First-principles data

Tl3AsSe3 in #160 was studied in GGA-PBE, where its electron effective mass equals 0.37 m_e.